Calculated properties

The (110) surface of Ir2ZnSi (space group Fm-3m) was studied in r2SCAN, where its surface energy per unit area equals 1.14 J m-2. Within r2SCAN, the (110) surface of Ta4GeB (space group P4/mcc) is found to have a surface energy per unit area of 2.89 J m-2. Within r2SCAN+rVV10, the ordered Cd₀.₅Zn₀.₅Te(113) surface (space group P4̄m2) is found to have a surface energy per unit area of 0.54 J m-2. the Pt₄Sc₃Li(103) surface (space group P4/mmm) was studied in r2SCAN+rVV10, where its surface energy per unit area equals 1.67 J m-2.